## orthorhombic mercury monoxide [Pbcm]
DFT-HSE06 results
computed minimum direct band gap: 2.74 eV